Compound, Space group, Functional, States at the Fermi level [per eV per atom]
Ca4Pd3, C2/c, r²SCAN, 0.46
Pd3AgS, Pma2, r²SCAN, 0.47
Ti2NbMo, Cmcm, r²SCAN, 1.15
ScRuPtAl, Pmmm, r²SCAN, 0.18
Ba8Au5Ge, I-4, r²SCAN, 0.74
Y3Zr2Zn3, Immm, r²SCAN, 0.71
V6IrSb, Pm-3, r²SCAN, 1.03
Cs5Np2F12, P-1, r2SCAN+U, 0.46
La4Rh12B3As, Im-3m, r²SCAN, 0.61
Ti3Ir2Ge3, P-62m, r²SCAN, 0.41
YPd5Au2, I4/mmm, r²SCAN, 0.35
Sc2Rh5SnGe2, P4/mbm, r²SCAN, 0.43
Sr2Zr2Sb2OF2, I4/mmm, r²SCAN, 0.11
CaCu, Pnma, r²SCAN, 0.49
Sc4IrGa3, Pmm2, r²SCAN, 0.63
SrPt2Zn2, I4/mmm, r²SCAN, 0.29
RbBa2TeO6, P21/c, r²SCAN, 0.29
MgGa5Al, P4/mmm, r²SCAN, 0.32
LaCu2Al3, Cmcm, r²SCAN, 0.31
SrFeSi, P4/nmm, r2SCAN+rVV10, 0.38
YPu2F8, C2/m, r2SCAN+U, 0.64
PdIrTe4, P2/m, r2SCAN+rVV10, 0.33
CaTeSe2, P4/mmm, r2SCAN+rVV10, 0.27
Sr4Ca3Sn3N2, Cmmm, r²SCAN, 0.11